First-principles data

C6H18Br2N2Pd (C2/m) by HSE12s -> theoretical bandgap 3.79 eV
RePtS3Se (P3m1) by DFT (LDA) (remark: doubtful: it includes the strain energy of another functional's geometry) -> formation energy from the elements -0.32 eV per atom